Task: estimate the PBEsol result for MgY2Cu (P4/mmm, #123) (at the lattice parameters of MgY2Ag).
Answer: phonon contribution to the basal-plane electrical resistivity at 300 K 56.58 μΩ·cm, c-axis electron-phonon resistivity at 300 K 88.37 μΩ·cm, electron-phonon coupling parameter 0.604 and electronic mean free path ℓ at 300 K 2.524 nm

Task: estimate the r2SCAN result for Hf3TaC4 (P4/mmm, #123).
Answer: phonon contribution to the basal-plane electrical resistivity at 300 K 18.52 μΩ·cm, c-axis electron-phonon resistivity at 300 K 14.48 μΩ·cm, electron-phonon coupling parameter 0.448 and electronic mean free path ℓ at 300 K 9.882 nm

Q: What does PBEsol give for AgLaZnIn2 (I4mm, #107) (at the lattice parameters of MgLaZnIn2)?
A: The phonon contribution to the basal-plane electrical resistivity at 300 K is 22.18 μΩ·cm, the c-axis electron-phonon resistivity at 300 K is 37.02 μΩ·cm, the electron-phonon coupling parameter is 0.501 and the electronic mean free path ℓ at 300 K is 6.008 nm.

Q: What does r2SCAN give for Sc2SeTe (R-3m, #166)?
A: The phonon contribution to the basal-plane electrical resistivity at 300 K is 55.48 μΩ·cm, the c-axis electron-phonon resistivity at 300 K is 187.4 μΩ·cm, the electron-phonon coupling parameter is 0.488 and the electronic mean free path ℓ at 300 K is 3.481 nm.

Q: What does PBEsol give for CuZrP2 (P4/nmm, #129)?
A: The phonon contribution to the basal-plane electrical resistivity at 300 K is 19.08 μΩ·cm, the c-axis electron-phonon resistivity at 300 K is 67.23 μΩ·cm, the electron-phonon coupling parameter is 0.507 and the electronic mean free path ℓ at 300 K is 5.857 nm.

Q: What does r2SCAN give for Ta3W2Nb (P4/mmm)?
A: The phonon contribution to the basal-plane electrical resistivity at 300 K is 11.72 μΩ·cm, the c-axis electron-phonon resistivity at 300 K is 22.45 μΩ·cm, the electron-phonon coupling parameter is 0.661 and the electronic mean free path ℓ at 300 K is 5.491 nm.

Task: estimate the PBEsol result for SrNi2Al9 (P6/mmm).
Answer: phonon contribution to the basal-plane electrical resistivity at 300 K 25.02 μΩ·cm, c-axis electron-phonon resistivity at 300 K 15.40 μΩ·cm, electron-phonon coupling parameter 0.335 and electronic mean free path ℓ at 300 K 9.759 nm

Q: What does r2SCAN give for La2Sc2Sn2N (I4/mmm) (on the lattice of La2Sc2Ge2N)?
A: The phonon contribution to the basal-plane electrical resistivity at 300 K is 101.9 μΩ·cm, the c-axis electron-phonon resistivity at 300 K is 101.8 μΩ·cm, the electron-phonon coupling parameter is 0.347 and the electronic mean free path ℓ at 300 K is 2.816 nm.

Task: estimate the r2SCAN result for IrCuMg4 (P4/mmm) (on the lattice of IrCuIn4).
Answer: phonon contribution to the basal-plane electrical resistivity at 300 K 7.312 μΩ·cm, c-axis electron-phonon resistivity at 300 K 7.659 μΩ·cm, electron-phonon coupling parameter 0.216 and electronic mean free path ℓ at 300 K 21.09 nm

Task: estimate the r2SCAN result for Ta2WMoC4 (P3m1) (on the lattice of Ta2WMoN4) (remark: doubtful).
Answer: phonon contribution to the basal-plane electrical resistivity at 300 K 58.99 μΩ·cm, c-axis electron-phonon resistivity at 300 K 175.7 μΩ·cm, electron-phonon coupling parameter 1.500 and electronic mean free path ℓ at 300 K 1.445 nm

Q: What does PBEsol give for CaRh2Ge2 (I4/mmm, #139)?
A: The phonon contribution to the basal-plane electrical resistivity at 300 K is 17.42 μΩ·cm, the c-axis electron-phonon resistivity at 300 K is 8.905 μΩ·cm, the electron-phonon coupling parameter is 0.210 and the electronic mean free path ℓ at 300 K is 14.00 nm.

Task: estimate the r2SCAN result for TiPdTe4 (P-3m1, #164).
Answer: phonon contribution to the basal-plane electrical resistivity at 300 K 73.37 μΩ·cm, c-axis electron-phonon resistivity at 300 K 114.3 μΩ·cm, electron-phonon coupling parameter 0.328 and electronic mean free path ℓ at 300 K 6.457 nm

Task: estimate the r2SCAN result for Zr2VZn (P4/mmm, #123) (at the lattice parameters of Ti2VZn).
Answer: phonon contribution to the basal-plane electrical resistivity at 300 K 48.84 μΩ·cm, c-axis electron-phonon resistivity at 300 K 82.22 μΩ·cm, electron-phonon coupling parameter 1.389 and electronic mean free path ℓ at 300 K 1.507 nm

Task: estimate the r2SCAN result for Ba2CuSi (R3m) (on the lattice of Ba2PtSi).
Answer: phonon contribution to the basal-plane electrical resistivity at 300 K 48.45 μΩ·cm, c-axis electron-phonon resistivity at 300 K 104.2 μΩ·cm, electron-phonon coupling parameter 0.409 and electronic mean free path ℓ at 300 K 6.946 nm

Task: estimate the r2SCAN result for Ta3TiW4 (P4/mmm, #123).
Answer: phonon contribution to the basal-plane electrical resistivity at 300 K 12.55 μΩ·cm, c-axis electron-phonon resistivity at 300 K 17.71 μΩ·cm, electron-phonon coupling parameter 0.685 and electronic mean free path ℓ at 300 K 5.278 nm

Task: estimate the r2SCAN result for Mg2HfZrRh4 (P4/mmm, #123).
Answer: phonon contribution to the basal-plane electrical resistivity at 300 K 12.27 μΩ·cm, c-axis electron-phonon resistivity at 300 K 11.85 μΩ·cm, electron-phonon coupling parameter 0.116 and electronic mean free path ℓ at 300 K 24.59 nm

Task: estimate the PBEsol result for InGeSbTe3 (P3m1) (on the lattice of InGeGaTe3).
Answer: phonon contribution to the basal-plane electrical resistivity at 300 K 31.96 μΩ·cm, c-axis electron-phonon resistivity at 300 K 42.57 μΩ·cm, electron-phonon coupling parameter 0.200 and electronic mean free path ℓ at 300 K 17.81 nm

Q: What does r2SCAN give for Ti4C2PSe (P-6m2)?
A: The phonon contribution to the basal-plane electrical resistivity at 300 K is 23.62 μΩ·cm, the c-axis electron-phonon resistivity at 300 K is 51.94 μΩ·cm, the electron-phonon coupling parameter is 0.307 and the electronic mean free path ℓ at 300 K is 6.452 nm.

Q: What does r2SCAN give for VMoAs2 (P-3m1, #164) (at the lattice parameters of VMoP2)?
A: The phonon contribution to the basal-plane electrical resistivity at 300 K is 25.63 μΩ·cm, the c-axis electron-phonon resistivity at 300 K is 15.59 μΩ·cm, the electron-phonon coupling parameter is 0.266 and the electronic mean free path ℓ at 300 K is 6.841 nm.

Task: estimate the r2SCAN result for LaAu2AgAl2 (P-3m1, #164).
Answer: phonon contribution to the basal-plane electrical resistivity at 300 K 15.88 μΩ·cm, c-axis electron-phonon resistivity at 300 K 67.58 μΩ·cm, electron-phonon coupling parameter 0.512 and electronic mean free path ℓ at 300 K 7.284 nm

Q: What does r2SCAN give for Li5Ga4 (P-3m1, #164)?
A: The phonon contribution to the basal-plane electrical resistivity at 300 K is 12.55 μΩ·cm, the c-axis electron-phonon resistivity at 300 K is 12.01 μΩ·cm, the electron-phonon coupling parameter is 0.268 and the electronic mean free path ℓ at 300 K is 17.71 nm.

Task: estimate the r2SCAN result for HfNb2Pt (P4_2/mmc, #131).
Answer: phonon contribution to the basal-plane electrical resistivity at 300 K 57.05 μΩ·cm, c-axis electron-phonon resistivity at 300 K 29.32 μΩ·cm, electron-phonon coupling parameter 0.421 and electronic mean free path ℓ at 300 K 4.508 nm

Q: What does r2SCAN give for copper germanide (I4/mmm, #139)?
A: The phonon contribution to the basal-plane electrical resistivity at 300 K is 6.685 μΩ·cm, the c-axis electron-phonon resistivity at 300 K is 9.204 μΩ·cm, the electron-phonon coupling parameter is 0.319 and the electronic mean free path ℓ at 300 K is 13.24 nm.

Task: estimate the r2SCAN result for Cu (Fm-3m) (+2% uniaxial strain along [001], other dimensions held).
Answer: phonon contribution to the basal-plane electrical resistivity at 300 K 1.790 μΩ·cm, c-axis electron-phonon resistivity at 300 K 1.780 μΩ·cm, electron-phonon coupling parameter 0.133 and electronic mean free path ℓ at 300 K 38.65 nm
In the lab, unstrained Cu (Fm-3m) shows a resistivity of 1.72 μΩ cm (OFHC copper) and an electron–phonon coupling constant of 0.08 (femtosecond pump-probe reflectivity). In the lab, unstrained Cu (fcc, Fm-3m) shows a resistivity of 1.75 μΩ cm.

Task: estimate the r2SCAN result for ZnCo3Al2 (P4/mmm, #123) (at the lattice parameters of MgCo3Al2).
Answer: phonon contribution to the basal-plane electrical resistivity at 300 K 4.686 μΩ·cm, c-axis electron-phonon resistivity at 300 K 6.274 μΩ·cm, electron-phonon coupling parameter 0.070 and electronic mean free path ℓ at 300 K 31.41 nm

Q: What does r2SCAN give for TiNi2Ge (P6_3/mmc, #194)?
A: The phonon contribution to the basal-plane electrical resistivity at 300 K is 30.49 μΩ·cm, the c-axis electron-phonon resistivity at 300 K is 105.7 μΩ·cm, the electron-phonon coupling parameter is 0.447 and the electronic mean free path ℓ at 300 K is 5.492 nm.

Q: What does PBEsol give for diniobium carbide (P-31m, #162) (at the lattice parameters of W2C)?
A: The phonon contribution to the basal-plane electrical resistivity at 300 K is 30.05 μΩ·cm, the c-axis electron-phonon resistivity at 300 K is 23.57 μΩ·cm, the electron-phonon coupling parameter is 0.280 and the electronic mean free path ℓ at 300 K is 7.416 nm.
Measurements on unstrained Nb2C (hcp, P63/mmc) find a resistivity of 65 μΩ cm (298 K).

Task: estimate the r2SCAN result for BaCa3Al8 (P3m1, #156).
Answer: phonon contribution to the basal-plane electrical resistivity at 300 K 25.00 μΩ·cm, c-axis electron-phonon resistivity at 300 K 42.61 μΩ·cm, electron-phonon coupling parameter 0.459 and electronic mean free path ℓ at 300 K 6.481 nm

Q: What does r2SCAN give for TiZrAg (I4mm, #107)?
A: The phonon contribution to the basal-plane electrical resistivity at 300 K is 26.52 μΩ·cm, the c-axis electron-phonon resistivity at 300 K is 19.62 μΩ·cm, the electron-phonon coupling parameter is 0.248 and the electronic mean free path ℓ at 300 K is 8.213 nm.

Task: estimate the PBEsol result for NbPdGe (P-6m2).
Answer: phonon contribution to the basal-plane electrical resistivity at 300 K 39.82 μΩ·cm, c-axis electron-phonon resistivity at 300 K 36.14 μΩ·cm, electron-phonon coupling parameter 0.623 and electronic mean free path ℓ at 300 K 3.440 nm

Task: estimate the r2SCAN result for TaVN (P-3m1, #164) (at the lattice parameters of TaNbN).
Answer: phonon contribution to the basal-plane electrical resistivity at 300 K 41.83 μΩ·cm, c-axis electron-phonon resistivity at 300 K 42.41 μΩ·cm, electron-phonon coupling parameter 0.700 and electronic mean free path ℓ at 300 K 2.909 nm

Q: What does r2SCAN give for CuZrSn (P63mc)?
A: The phonon contribution to the basal-plane electrical resistivity at 300 K is 105.0 μΩ·cm, the c-axis electron-phonon resistivity at 300 K is 21.94 μΩ·cm, the electron-phonon coupling parameter is 0.338 and the electronic mean free path ℓ at 300 K is 6.089 nm.